Simulation summary

- YNi4Ga2Al (space group R-3m, #166): HISS D(E) averaged from about 0.2 eV below to about 0.2 eV above E_F 0.321 states/eV per atom
- TiVAs (space group P4/nmm, #129), (100) surface plane, 5.3 Å thick layer: vdW-DF2 D(E) averaged from about 0.2 eV below to about 0.2 eV above E_F 0.949 states/eV per atom
- YPdAl (space group Pnma, #62), (001) surface plane, 7.7 Å thick layer: HSE06 D(E) averaged from about 0.2 eV below to about 0.2 eV above E_F 0.623 states/eV per atom
- AgAuPdSn (space group F-43m, #216), (110) surface plane, 4.6 Å thick layer: r²SCAN (remark: doubtful) D(E) averaged from about 0.2 eV below to about 0.2 eV above E_F 0.425 states/eV per atom
- MgHf2Ni2 (space group P4/mbm), (100) surface, 10.8 Å film: r²SCAN D(E) averaged from about 0.2 eV below to about 0.2 eV above E_F 0.759 states/eV per atom
- InTeS2 (space group R-3m, #166), (10-10) surface plane, 10.9 Å thick layer: PBEsol D(E) averaged from about 0.2 eV below to about 0.2 eV above E_F 0.155 states/eV per atom
- Co2Al3 (space group R-3m, #166), (10-11) surface plane, 4.7 Å thick layer: HSE06 D(E) averaged from about 0.2 eV below to about 0.2 eV above E_F 0.210 states/eV per atom, highest spin magnetic moment among all atomic sites 1.980 μB
- Y4ScSe4 (space group I4/m), (110) surface, 6.2 Å film: HSE06 D(E) averaged from about 0.2 eV below to about 0.2 eV above E_F 0.470 states/eV per atom